interface of GaSb₀.₅₆₂₅As₀.₄₃₇₅ with In₀.₀₆₂₅Ga₀.₉₃₇₅As₀.₆₈₇₅Sb₀.₃₁₂₅, pseudomorphic on InP(110)
functional: HSE06 + spin-orbit coupling
band offset CBM(second layer) − CBM(first layer): -0.276 eV
band offset VBM(first layer) − VBM(second layer): 0.140 eV
computed band gap E_g of the first layer: 0.695 eV
computed band gap E_g of the second layer: 0.559 eV